Simulation summary

According to RPBE at r2SCAN's lattice, a substitutional Bi impurity next to N at an interstitial site in c-Si (Cs-symmetric defect, net charge +1) has an average distance between the defect N and its 3 neighbouring Si atoms in a supercell of 64 lattice sites sampled at a single k-point of 1.745 Å.
According to HSE06 at r2SCAN's lattice, a N atom occupying a C lattice site next to a C-site vacancy in 4H-CSi [P63mc] (4H structure, net charge 0, Cs-symmetric geometry) has an average distance between the defect N atom and 3 neighboring Si atoms of 1.799 Å.